tetragonal LiAl2PS2 in I-4m2, (001) slab by r2SCAN meta-GGA => surface energy per unit area 0.55 J m-2
orthorhombic CrRuB4 in Pmma, (011) slab, no spin by r2SCAN meta-GGA => surface energy per unit area 2.94 J m-2